1. amorphous TiO2 film surface with an areal OH density of 4.1/nm², reaction MoCp2H2 → MoH(C5H5)2* + H* (MoCp2H2 = bis(cyclopentadienyl)dihydridomolybdenum), 1.46 nm² surface unit cell: r2SCAN+rVV10 (remark: this method missed its lab check on barriers; one patch of a glass that a learned potential made) activation barrier from the adsorbed state 1.92 eV, ΔETS (vs. separated reactants) 0.60 eV
2. clean NiAl(110) surface, etch step SF6(g) → 2 F (each on 1 Al) + SF4 (on 1 Ni), where the SF4 is held only through its F, with no bond from its S to the surface (SF6 breaking its S-F bond), surface unit cell of 0.92 nm²: r2SCAN+rVV10 (remark: not checked against measurements; a structure isn't fully relaxed) activation energy from the adsorbed state 0.41 eV, apparent activation barrier relative to the separated reactants 0.20 eV, reverse reaction barrier 3.60 eV, highest overall barrier between any state and a later state on the energy profile 0.41 eV
3. clean GaAs (110), reaction Mg(C5H5)2(g) → MgC5H5* + C5H5* (dissociative adsorption; MgC5H5 goes to the Ga atom and C5H5 to the As atom) at two top atoms that surface each other across a trough (bare Ga and bare As), surface cell area 1.35 nm²: rev-vdW-DF2//r2SCAN+rVV10 (remark: r2SCAN+rVV10 missed its lab check on barriers; a lower path may exist) Ea from an intermediate 2.04 eV, relative energy of the transition state (zero = separated reactants) 1.25 eV, Ea,rev 0.44 eV, energetic span δE, max(Ej − Ei) with state j after state i 2.04 eV
4. TiN(111) capped with a complete F layer in place of the next N layer, reaction F* + HfCl4 → Cl* + HfFCl3, 0.93 nm² surface unit cell: optB88-vdW//r2SCAN+rVV10 (remark: r2SCAN+rVV10 missed its lab check on barriers) activation barrier from the adsorbed state 1.12 eV, ΔETS (vs. separated reactants) 0.60 eV
5. amorphous Si3N4 with 4.3×10¹⁴ cm⁻² NH2 and 4.3×10¹⁴ cm⁻² NH, reaction N-H* + AlHMe2 → N-AlHMe* + CH4 (AlHMe2 = hydridodimethylaluminium), 1.16 nm² surface unit cell: rev-vdW-DF2//r2SCAN+rVV10 (remark: r2SCAN+rVV10 missed its lab check on barriers; a higher saddle may lie on the way; its edge-sharing tetrahedra may be unusually reactive; one patch of a glass that a learned potential made; the slab has a lower form) activation barrier from the adsorbed state 1.14 eV, ΔETS (vs. separated reactants) -0.56 eV
6. vitreous Na2Si2O5, reaction Si-O + H2O → Si-OH + H-O of one molecule with one Si-O bond, attack on Si with 4 O ligands, at one bond of length 1.57 Å selected for a low TS, leaving O attached to 1 Si and 3 Na at 92°, 100° and 147° relative to the bond: rev-vdW-DF2 on r2SCAN+rVV10 geometries (remark: barely checked against measurements; a learned potential made the glass; other bonds change too; probably about 0.2 eV too low, to judge by coupled cluster on molecules; the search is unsure in glasses with a metal; includes the molecule's move from another atom, where it may react more easily; the attacked bond doesn't fully break) barrier height from the molecule's lowest-energy configuration adjacent to the bond 0.66 eV
7. Cu2O(100) surface bearing 5.6 bridging OH groups per nm², representing the native oxide of copper, reaction BuPO3H2 → O2P(OH)Bu* + H* (by O-H scission; BuPO3H2 = butylphosphonic acid), 1.43 nm² surface unit cell: rev-vdW-DF2//r2SCAN+rVV10 (remark: r2SCAN+rVV10 missed its lab check on barriers; a lower path may exist) activation barrier from the adsorbed state 0.59 eV, ΔETS (vs. separated reactants) -0.80 eV
8. β-Ga2O3 (010), clean surface, ligand transfer O* + CCl4 → O-CCl3* + Cl*, which hands Cl to a top Ga atom (originally bonded to 3 O), surface unit cell of 1.37 nm²: r2SCAN+rVV10 (remark: not checked against measurements; its electronic state is in doubt; the path was followed in a higher electronic state; the surface is metastable, as it has a lower form) activation energy from the adsorbed state 0.43 eV, apparent activation barrier relative to the separated reactants -0.49 eV, reverse reaction barrier 2.50 eV, highest overall barrier between any state and a later state on the energy profile 0.43 eV
9. hydroxylated (-111) surface of monoclinic HfO2, bearing 2.3 terminal and 2.3 bridging OH groups per square nanometre, reaction OH* + EtSH → SEt* + H2O (surface group's replacement), surface cell area 1.31 nm²: RPBE//r2SCAN+rVV10 (remark: not checked against measurements; the barrier may be largely the molecule's release from another site) activation energy from the adsorbed state 0.34 eV, relative energy of the transition state (zero = separated reactants) 0.27 eV, reverse barrier from the adsorbed products 0.27 eV, maximum uphill energy along the full pathway through desorption, from any state to any later one 0.48 eV
10. α-cristobalite SiO2(101) with 4.9 single Si-OH groups per nm², reaction O-AlMeCl* + H2O → O-AlCl(OH)* + CH4 (co-reactant's ligand exchange; following O-H* + AlMe2Cl → O-AlMeCl* + CH4; the grafted Al is bonded to one O and one OH of the surface), surface cell area 1.63 nm²: RPBE//r2SCAN+rVV10 (remark: r2SCAN+rVV10 missed its lab check on barriers) activation energy from the adsorbed state 1.21 eV, relative energy of the transition state (zero = separated reactants) 0.40 eV, reverse barrier from the adsorbed products 1.67 eV
11. clean InP(001)-2×4 with mixed dimers, reaction CBr4(g) → CBr3* + Br* (dissociative adsorption; CBr3 goes to the In atom and Br to the P atom) at the two atoms of one dimer (bare In and bare P), 2.77 nm² cell: rev-vdW-DF2//r2SCAN+rVV10 (remark: r2SCAN+rVV10 missed its lab check on barriers) activation energy from the adsorbed state 0.59 eV, relative energy of the transition state (zero = separated reactants) -0.08 eV, Ea,rev 1.13 eV
12. Si(001)-(2×1) with all other surface sites capped by H, reaction H2S(g) → SH* + H* (dissociative adsorption) at the two atoms of one dimer (bare Si and bare Si), surface cell area 2.36 nm²: r2SCAN+rVV10 (remark: this method missed its lab check on barriers) activation energy from the adsorbed state 0.06 eV, relative energy of the transition state (zero = separated reactants) -0.67 eV, reverse barrier height with respect to an intermediate 2.11 eV